Simulation summary

With r²SCAN, we obtain for Zn2RhMn (Fm-3m) a mean atomic volume of 14 Å³ per atom. With r²SCAN, we obtain for VAs (Cmcm) a mean atomic volume of 16 Å³ per atom. Calculations on Ga3Mo2Zr3B (P63/mcm) with r²SCAN yield a mean atomic volume of 16 Å³ per atom. Calculations on LiTmO2 (P21/c) with r²SCAN yield a mean atomic volume of 12 Å³ per atom.